DFT results

LAK run on ZrTi2O (Cmmm) finished: formation energy = -1.54 eV/atom
SCAN run on RbNaZn2As2 (P-3m1) (remark: doubtful: it includes the strain energy of another functional's geometry) finished: formation energy = -0.51 eV/atom
DFT (r2SCAN) run on BaCa2LaIr (P4/mmm) finished: formation energy = -0.32 eV/atom
r2SCAN+rVV10 run on In4Al2N3P3 (C222) finished: formation energy = -0.34 eV/atom
DFT-PBEsol run on Mg2ScAg (P4mm) finished: formation energy = -0.15 eV/atom
PET-OMAD-S (machine-learned potential) run on TiRuIrGa (F-43m) finished: formation energy = -0.80 eV/atom
DFT (r2SCAN) run on LaAuZn2Ga (I-4m2) finished: formation energy = -0.54 eV/atom
MS2 run on ScHfTi2O4 (P2/m) (remark: doubtful: it includes the strain energy of another functional's geometry) finished: formation energy = -2.52 eV/atom
DFT-PBEsol run on Cd4Zn2SeS3Te2 (C2) finished: formation energy = -0.54 eV/atom
DFT (LDA) run on Cu2CdSiTe2S2 (Fmm2) (remark: doubtful: it includes the strain energy of another functional's geometry) finished: formation energy = -0.28 eV/atom
DFT (r2SCAN) run on LaTaO4 (C2/m) finished: formation energy = -3.39 eV/atom
r2SCAN+D4 run on BaLa2ZnS5 (I4/mcm) finished: formation energy = -2.27 eV/atom
optPBE-vdW run on Pd9Cd2In (P-3m1) finished: formation energy = -0.29 eV/atom
MACE-MPA-0 (machine-learned potential) run on SrFeIrP2 (I-4m2) finished: formation energy = -0.81 eV/atom
DFT-PBEsol run on CuGeBi (P3m1) finished: formation energy = 0.16 eV/atom
DFT-PBEsol run on ordered ScSe0.5S0.5 (R3m) finished: formation energy = -1.77 eV/atom